Computed values

With rev-vdW-DF2, we obtain for the elementary step Cu(CH3CH(CH3)NC(CH3)NC(CH3)CH3)(ads) → Cu(ads) + CH3CH(CH3)NC(CH3)NC(CH3)CH3(ads) on the Cu(111) surface a length of the breaking Cu-N bond in the transition state of 2.67 Å, a TS imaginary mode frequency with a frozen slab (absolute value) of 28 cm-1, a Q_ads^TS (Bader, net) of -0.57 e and a ZPE correction to Ea,fwd of -0.06 eV.